an InSe (0001) (P63/mmc)/Cs2S (101) (Pnma) stack was studied in r2SCAN+rVV10 with HSE06 band edges, where its valence offset (film less substrate) equals -0.977 eV and its conduction offset (film less substrate) equals -3.07 eV. In (101)/ML WS2 was studied in r2SCAN+rVV10 with HSE06 band edges (remark: this method failed a lab check: a barrier's change between two contacts, against spectra), where its electron barrier equals 0.306 eV and its hole barrier equals 1.76 eV. Ni3RuSi2 (Pmc21, No. 26) was studied in DFT (r2SCAN), where its density equals 8.07 g/cm³, its energy above competing phases equals -10 meV/atom, its cohesive energy equals 5.47 eV/atom and its states at Fermi level equals 0.35 per eV per atom. Mn3FeCo4 (P4/mmm, No. 123) was studied in DFT (r2SCAN), where its shear modulus equals 117 GPa and its Young's modulus equals 295 GPa.